Within r2SCAN, a Ga atom (bonded to 4 O; to 5 O without the defect; 2.39 Å from the defect) at an O vacancy (charge 0; the missing O was bonded to 3 Ga; nearest metals Ga at 1.7 Å, Ga at 1.9 Å, Ga at 2.4 Å, Ga at 2.8 Å and Zn at 3.3 Å) in amorphous InGaZnO₄ generated with a cooling rate of 3 K/ps (remark: such values missed their lab check; a learned potential made the glass) is found to have a ⁷¹Ga quadrupole coupling C_Q (eQV_zz/h) of 31.4 MHz and an EFG tensor asymmetry of 0.38.